Computed values

When As-for-Si substitution at the (101) twin interface in MnP-type NiSi (substituting for Si 0.3 Å from the boundary plane, one solute atom per 1.01 nm²) is calculated with r2SCAN meta-GGA (remark: not checked against measurements), the segregation energy from a substitutional site in bulk NiSi (negative if bound) is -0.25 eV.